Simulation summary

a-HfO₂ with an OH site density of 6.7 sites/nm², reaction [C3H4F3S]* + HfCl4 → Cl* + [C3H4F3S]HfCl3 at a full inhibitor layer of CF3C2H4SH (bound by CF3C2H4SH + OH* → C3H4SF3* + H2O; 3.3 per nm²), supercell area of 1.19 nm² by r2SCAN+rVV10 (remark: not checked against measurements; in the adsorbed product the ligand only bridges to the surface; one patch of a glass that a learned potential made) → reaction energy (from the separated reactants to the adsorbed products) -1.11 eV